DFT results

We ran r2SCAN meta-GGA on S solute atom at the [001] symmetric tilt Σ5 (210) grain boundary in face-centred cubic Ir (substitutional at an Ir site 0.8 Å from the GB plane, one solute per 0.83 nm²) (remark: this method missed its lab check; the solute relaxes over 1 Å off that site) and found that its segregation energy from substitutional solution in bulk iridium (negative when the solute is bound) is -1.99 eV.